Simulation summary

Q: What does r²SCAN give for interfacial O in the Cu(111)/Si3N4(0001) coincidence interface (beta polymorph of Si3N4) (one solute atom per 0.50 nm², matched at 9:1 surface cells, rotated by 0°, Si3N4 strained by -0.3% and -0.3%) (remark: this method missed its lab check; an idealized interface, with no sites tried inside the Si3N4; the conductor would break within itself first; the fracture surfaces are metastable; includes a transfer of charge that parted faces wouldn't have)?
A: The Rice-Wang change in the work of separation per solute atom (negative if embrittling) (solute on the Si3N4 fracture surface) is 2.10 eV and the change in the work of separation per area (solute on the Si3N4 fracture surface) is 0.68 J/m².

Task: estimate the RPBE result for N at the Σ13 (431)[-111] STGB in bcc Mo (one solute atom per 1.01 nm²) (remark: only its sign in r2SCAN was checked against measurements).
Answer: Rice-Wang change in the work of separation per solute atom (negative if embrittling) (solute at its most stable site on either fracture surface) -1.06 eV

Task: estimate the r²SCAN result for Co substituting for Si at the (110) twin boundary in MnP-type NiSi (one solute atom per 0.68 nm²) (remark: not checked against measurements; the fracture surfaces are metastable).
Answer: Rice-Wang change in the work of separation per solute atom (negative if embrittling) (solute left where the cleavage finds it) 0.43 eV, change in the work of separation per area (solute left where the cleavage finds it) 0.10 J/m² and free-surface segregation energy from a substitutional site in bulk NiSi (negative if bound) (solute left where the cleavage finds it) -0.40 eV

Task: estimate the r²SCAN result for Mo substituting for Al at the Σ3 (112)[1-10] symmetric tilt grain boundary in CsCl-type RuAl (one solute atom per 0.87 nm²) (remark: not checked against measurements; the host has moments that may be an artifact).
Answer: Rice-Wang change in the work of separation per solute atom (negative if embrittling) (solute at its most stable site on either fracture surface) 0.46 eV, change in the work of separation per area (solute at its most stable site on either fracture surface) 0.08 J/m² and free-surface segregation energy from a substitutional site in bulk RuAl (negative if bound) (solute at its most stable site on either fracture surface) 0.02 eV

Task: estimate the r²SCAN result for Al at the Σ5 (001) twist GB in fcc Rh (one solute atom per 0.72 nm²) (remark: only its sign was checked against measurements).
Answer: Rice-Wang change in the work of separation per solute atom (negative if embrittling) (solute left where the cleavage finds it) -0.01 eV and change in the work of separation per area (solute left where the cleavage finds it) 0.00 J/m²

Task: estimate the RPBE result for Sn at the coincidence boundary between Mo (110) and TiN (001) (one solute atom per 0.84 nm², matched at 12:10 surface cells, rotated by 26.2°, TiN strained by -1.9% and -4.1%) (remark: the same calculation in r2SCAN missed its lab check; an idealized interface, with no sites tried inside the TiN; the fracture surfaces are metastable).
Answer: Rice-Wang change in the work of separation per solute atom (negative if embrittling) (solute on the Mo fracture surface) -2.05 eV

Q: What does r²SCAN give for oxygen at the coincidence-lattice interface of rhodium (111) with the nitrogen-terminated (0001) face of WC-type TaN (one solute atom per 1.00 nm², matched at 16:13 surface cells, rotated by 13.9°, TaN strained by 1.5% and 1.5%) (remark: this method missed its lab check; an idealized interface, with no sites tried inside the TaN; the fracture surfaces are metastable; the host has moments that may be an artifact)?
A: The Rice-Wang change in the work of separation per solute atom (negative if embrittling) (solute on the Rh fracture surface) is -1.99 eV and the change in the work of separation per area (solute on the Rh fracture surface) is -0.32 J/m².

Task: estimate the RPBE result for Ti substituting for Si at the (211) twin boundary in C11b WSi2 (one solute atom per 0.85 nm²) (remark: not checked against measurements).
Answer: Rice-Wang change in the work of separation per solute atom (negative if embrittling) (solute at its most stable site on either fracture surface) 0.86 eV

Task: estimate the RPBE result for Sn solute at the CSL-matched Cu(111)‖Ti(0001) interface (one solute atom per 0.66 nm², matched at 4:3 surface cells, rotated by 30°, Ti strained by -0.6% and -0.6%) (remark: the same calculation in r2SCAN missed its lab check; an idealized interface, with no sites tried inside the Ti; the conductor would break within itself first).
Answer: Rice-Wang change in the work of separation per solute atom (negative if embrittling) (solute on the Cu fracture surface) -0.93 eV

Task: estimate the PBEsol result for Mn at the coincidence boundary between Ru (0001) and WC-prototype TaN (0001) terminated by Ta (one solute atom per 1.01 nm², matched at 16:13 surface cells, rotated by 13.9°, TaN strained by 2.2% and 2.2%) (remark: the same calculation in r2SCAN missed its lab check; an idealized interface, with no sites tried inside the TaN; the conductor would break within itself first).
Answer: Rice-Wang change in the work of separation per solute atom (negative if embrittling) (solute on the TaN fracture surface) 0.65 eV

Task: estimate the RPBE result for Cu(In) Σ11 (113)/[1-10] symmetric tilt grain boundary, fcc Cu host with In at the boundary (one solute atom per 0.85 nm²) (remark: only its sign in r2SCAN was checked against measurements).
Answer: Rice-Wang change in the work of separation per solute atom (negative if embrittling) (solute at its most stable site on either fracture surface) -0.76 eV

Q: What does PBEsol give for Cu at the (10-13)[1-210] symmetric tilt grain boundary of hcp Ru (one solute atom per 0.67 nm²) (remark: only its sign in r2SCAN was checked against measurements)?
A: The Rice-Wang change in the work of separation per solute atom (negative if embrittling) (solute left where the cleavage finds it) is -0.67 eV.

Task: estimate the RPBE result for indium at the coincidence interface of copper (111) with silicon-terminated 3C-SiC(111) (one solute atom per 0.72 nm², matched at 13:9 surface cells, rotated by 13.9°, SiC strained by -1.4% and -1.4%) (remark: the same calculation in r2SCAN missed its lab check; an idealized interface, with no sites tried inside the SiC; the conductor would break within itself first).
Answer: Rice-Wang change in the work of separation per solute atom (negative if embrittling) (solute on the Cu fracture surface) -0.87 eV

Q: What does r²SCAN give for tantalum at the coincidence-lattice interface of copper (111) with the nitrogen-terminated (0001) face of WC-type TaN (one solute atom per 0.66 nm², matched at 4:3 surface cells, rotated by 30°, TaN strained by -0.6% and -0.6%) (remark: this method missed its lab check; an idealized interface, with no sites tried inside the TaN; the two sides sheared, so it depends on the coverage; the fracture surfaces are metastable)?
A: The Rice-Wang change in the work of separation per solute atom (negative if embrittling) (solute on the TaN fracture surface) is -0.44 eV and the change in the work of separation per area (solute on the TaN fracture surface) is -0.11 J/m².

Q: What does PBEsol give for Cu at the coincidence interface of Ru(0001) with Si-terminated 3C-SiC(111) (one solute atom per 0.76 nm², matched at 4:3 surface cells, rotated by 30°, SiC strained by 1.4% and 1.4%) (remark: the same calculation in r2SCAN missed its lab check; an idealized interface, with no sites tried inside the SiC)?
A: The Rice-Wang change in the work of separation per solute atom (negative if embrittling) (solute on the Ru fracture surface) is -0.18 eV.

Q: What does r²SCAN give for Si at the coherent Rh(111)/Ru(0001) interface (one solute atom per 0.75 nm², matched at 1:1 surface cells, rotated by 0°, Ru strained by -0.6% and -0.6%) (remark: this method missed its lab check; an idealized interface, with no sites tried inside the Ru; the host has moments that may be an artifact; the conductor would break within itself first)?
A: The Rice-Wang change in the work of separation per solute atom (negative if embrittling) (solute on the Rh fracture surface) is -0.60 eV and the change in the work of separation per area (solute on the Rh fracture surface) is -0.13 J/m².

Task: estimate the PBEsol result for Ag at the Σ11 (113)[1-10] symmetric tilt grain boundary in fcc Ir (one solute atom per 0.86 nm²) (remark: only its sign in r2SCAN was checked against measurements).
Answer: Rice-Wang change in the work of separation per solute atom (negative if embrittling) (solute at its most stable site on either fracture surface) -1.60 eV

Q: What does RPBE give for Cl substituting for Si at the coincidence interface of tetragonal WSi2(110) with Si-terminated 3C-SiC(111) (one solute atom per 0.71 nm², matched at 4:9 surface cells, rotated by 0.2°, SiC strained by -1.7% and -2.5%) (remark: the same calculation in r2SCAN missed its lab check; an idealized interface, with no sites tried inside the SiC)?
A: The Rice-Wang change in the work of separation per solute atom (negative if embrittling) (solute on the WSi2 fracture surface) is -2.20 eV.

Task: estimate the PBEsol result for tungsten substituted for cobalt at the Σ11 (113)[1-10] symmetrical tilt grain boundary in fluorite-structured CoSi2 (one solute atom per 0.94 nm²) (remark: not checked against measurements; the fracture surfaces are metastable).
Answer: Rice-Wang change in the work of separation per solute atom (negative if embrittling) (solute at its most stable site on either fracture surface) -0.12 eV

Q: What does PBEsol give for interfacial Co in the Mo(110)/Si3N4(0001) coincidence interface (beta polymorph of Si3N4) (one solute atom per 1.05 nm², matched at 15:2 surface cells, rotated by 19.5°, Si3N4 strained by 3.6% and 1.5%) (remark: the same calculation in r2SCAN missed its lab check; an idealized interface, with no sites tried inside the Si3N4; includes a transfer of charge that parted faces wouldn't have)?
A: The Rice-Wang change in the work of separation per solute atom (negative if embrittling) (solute on the Si3N4 fracture surface) is 1.04 eV.

Q: What does PBEsol give for Ti-site W at the (113) twin boundary in the C54 phase of TiSi2 (one solute atom per 0.72 nm², with a the shortest axis and c the longest) (remark: not checked against measurements; the fracture surfaces are metastable)?
A: The Rice-Wang change in the work of separation per solute atom (negative if embrittling) (solute at its most stable site on either fracture surface) is -0.17 eV.

Task: estimate the RPBE result for substitutional B on the Si site at the CoSi2(111)/3C-SiC(111) coincidence interface (both sides Si-terminated) (one solute atom per 1.10 nm², matched at 9:13 surface cells, rotated by 13.9°, SiC strained by 1.5% and 1.5%) (remark: the same calculation in r2SCAN missed its lab check; an idealized interface, with no sites tried inside the SiC; includes a transfer of charge that parted faces wouldn't have).
Answer: Rice-Wang change in the work of separation per solute atom (negative if embrittling) (solute on the SiC fracture surface) 0.49 eV

Task: estimate the PBEsol result for boron at the coincidence-lattice interface of molybdenum (110) with the tantalum-terminated (0001) face of WC-type TaN (one solute atom per 1.05 nm², matched at 15:14 surface cells, rotated by 0.4°, TaN strained by 1.4% and -0.7%) (remark: the same calculation in r2SCAN missed its lab check; an idealized interface, with no sites tried inside the TaN).
Answer: Rice-Wang change in the work of separation per solute atom (negative if embrittling) (solute on the Mo fracture surface) 0.26 eV

Task: estimate the RPBE result for interstitial N at the coincidence interface of Si-terminated CoSi2(111) with bcc Ta(110) (one solute atom per 1.22 nm², matched at 5:8 surface cells, rotated by 24.7°, Ta strained by 0.5% and -1.5%) (remark: the same calculation in r2SCAN missed its lab check; an idealized interface, with no sites tried inside the Ta; the conductor would break within itself first).
Answer: Rice-Wang change in the work of separation per solute atom (negative if embrittling) (solute on the Ta fracture surface) -0.96 eV